## VPdB [Cmcm]
r2SCAN results
imaginary part of the dielectric constant due to interband transitions at 3 eV: 15
imaginary part of the dielectric constant due to interband transitions at 5 eV: 7.8

## Cu4Hf7S16 [R3m]
r2SCAN results
D_calc: 6.00 g/cm^3

## Ba6IrPdAg2 [R3]
r2SCAN results
number of electrons in occupied 4d states per Ag atom: 9.9
occupied Ag 4d band centre relative to E_F: -4.95 eV

## Y5P4Se [Immm]
r2SCAN results
elastic tensor component C11: 170 GPa
elastic tensor component C12: 29.5 GPa
elastic tensor component C13: 68.6 GPa
elastic tensor component C22: 214 GPa
elastic tensor component C23: 29.4 GPa
elastic tensor component C33: 167 GPa

## RaAg2SnSe4 [I222]
r2SCAN + SOC results
spin splitting ΔE_VB: 0.00 meV
conduction-band spin splitting Δ_c: 0.00 meV

## Y2BrCl2 [C2/m]
r2SCAN+rVV10 results
elastic tensor component C46: 4.6 GPa

## olivine-type LiCdPO4
r2SCAN results
mean Bader effective charge Q_B of Li: 0.91 e
mean Bader effective charge Q_B of Cd: 1.43 e
mean Bader effective charge Q_B of P: 3.85 e
mean Bader effective charge Q_B of O: -1.55 e

## Cs2Be2O3 [P21/c]
r2SCAN results
minimum Be–O interatomic distance: 1.49 Å
minimum Cs–O interatomic distance: 3.00 Å

## CaScS2F [P4/nmm]
r2SCAN + SOC results
spin splitting ΔE_VB: 0.00 meV
valence-band spin-splitting coefficient α: 0.00 eV Å
conduction-band spin splitting Δ_c: 0.00 meV
conduction band spin splitting parameter α_c: 0.00 eV Å

## Ca2VO3 [Immm]
r2SCAN+U results
magnitude of C_Q(V): 3.61 MHz
highest-frequency V NQR line: 0.769 MHz

## La3Ru8B6 [Fmmm]
r2SCAN results
elastic tensor component C44: 70.2 GPa
elastic tensor component C55: 73.3 GPa
elastic tensor component C66: 67.1 GPa

## SrAgSn4 [P21/m]
r2SCAN results
bandgap calculated with spin–orbit coupling (SOC): 0.00 eV

## LaP3O9·3H2O [P-6]
r2SCAN results
number of electrons in occupied 3p states per P atom: 1.1
mean energy of the filled phosphorus 3p states measured from the valence band edge: -5.60 eV
number of electrons in occupied 2p states per O atom: 5.0
mean energy of the filled oxygen 2p states measured from the valence band edge: -2.84 eV

## ZnCrSF5 [P1]
r2SCAN+U results
electron density-of-states effective mass: 8.4 m_0
electron effective density of states (Nc) at 300 K: 6.2e+20 cm⁻³
CB1–CB2 separation within the CBM spin channel: 1.30 eV
separation between E_c↑ and E_c↓: 0.02 eV
effective mass (holes): 16 m_0
density-of-states mass m_d* for holes: 10 m_0

## Cu2NiAlS4 [C2]
r2SCAN results
number of electrons in occupied 3d states per Cu atom: 9.6
occupied Cu 3d band centre relative to E_F: -2.22 eV
number of electrons in occupied 3d states per Ni atom: 8.5
occupied Ni 3d band centre relative to E_F: -2.64 eV
number of electrons in occupied 3p states per Al atom: 1.6
number of electrons in occupied 3p states per S atom: 4.8

## Sc4Ni2PtCu [R-3m]
r2SCAN results
R at λ = 450 nm: 32 %
R at λ = 550 nm: 38 %
R at λ = 633 nm: 45 %
R at λ = 650 nm: 49 %